First-principles data

With MS-PBEl, we obtain for a neutral Nb vacancy defect (Vac(Nb)) in NbPdGe (space group P-62m, No. 189) (27-atom cell, from the pure elements) (remark: doubtful: it includes the strain energy of another functional's geometry) a formation enthalpy of 1.2 eV.